DFT results

reaction Co(acac)2* → Co(CH3C(O)CHC(CH2)O)(acac)* + H* on Co/Si-terminated CoSi(100) precovered with 2.6 N(CH3)2 per nm², 1.56 nm² cell, acac: acetylacetonate by harmonic transition-state theory on RPBE//rev-vdW-DF2 (remark: may be too fast, as any rise to the separated fragments isn't counted) -> log10(reaction probability per collision from the gas) at 300 °C, site blocking by the layer ignored -35.3